Calculated properties

* B3N2P [C222]: mTASK average electron effective mass 0.32 m0
* MgThI6 [P-31m]: r2SCAN+rVV10 average electron effective mass 1.08 m0
* RuSn4P4 [P1]: DFT (PBEsol) average electron effective mass 0.22 m0
* YAlWO6 [P312]: mBEEF average electron effective mass 1.27 m0
* Ba5Sb3P [Cmc21]: r2SCAN meta-GGA (remark: doubtful) average electron effective mass 0.93 m0
* InGa4As4P [Imm2]: TASK average electron effective mass 0.08 m0
* TiAuAl [F-43m]: DFT (PBEsol) average electron effective mass 0.59 m0
* LiAuPbTe2 [P2/c]: DFT (PBEsol) average electron effective mass 0.35 m0
* Cs2HgTe2 [I4/mmm]: PBEsol+D3(BJ) average electron effective mass 0.37 m0
* NaRbBi2O4 [C2]: r2SCAN meta-GGA average electron effective mass 0.59 m0
* InYTe2 [R3m]: mTASK average electron effective mass 0.42 m0
* HfTh2O3I6 [Cm]: r2SCAN+D3(BJ) average electron effective mass 0.64 m0
* Be3ZnS3Se [P3m1]: mBJ average electron effective mass 0.51 m0
* K2MgGeCl6 [R-3]: r2SCAN+SOC (remark: doubtful) average electron effective mass 0.57 m0
* CsYS2O8 [P-3m1]: EV93 average electron effective mass 0.90 m0
* LiKMoSe4 [I-4]: r2SCAN meta-GGA average electron effective mass 1.85 m0
* CsK2Ag3C6 [C2/m]: r2SCAN meta-GGA (remark: doubtful) average electron effective mass 0.53 m0
* Li6Cl2I3Br [P1]: DFT (PBEsol) average electron effective mass 0.40 m0
* La2GeTiO6 [R-3]: MS0 average electron effective mass 0.72 m0
* Li2TlPO4 [I-42m]: DFT (PBEsol) average electron effective mass 0.71 m0
* CsY2TlTe4 [P-6m2]: DFT (PBEsol) average electron effective mass 0.49 m0
* As2Se5 [Fdd2]: MS0 (remark: doubtful) average electron effective mass 1.31 m0
* Sn5PbO8 [P-1]: r2SCAN meta-GGA average electron effective mass 1.08 m0
* SrPbCl4 [R-3m], 1 + 1 superlattice: DFT (PBEsol) average electron effective mass 0.73 m0